* amorphous InGaZnO4 quenched at 3 K/ps, O atom (bonded to 1 In, 2 Ga and 1 Zn; 3.20 Å from the defect) at an O vacancy holding one H (charge -1; as H on metal; the missing O was bonded to 3 In; nearest metals In at 1.6 Å, In at 2.1 Å, In at 2.2 Å, Ga at 2.9 Å and Ga at 3.5 Å): r²SCAN (remark: not checked against measurements; a learned potential made the glass; metals trap two of the electrons, and in HSE06 such forms are almost never as stable as charge +1; without the cell's charged background, about 0.2 eV higher per unit of positive charge; with the core hole its sign may differ) initial-state oxygen 1s core-electron binding energy minus its mean value in the film without defects 0.92 eV, initial-state O 1s core-level binding energy shift relative to the same atom in the defect-free structure 0.15 eV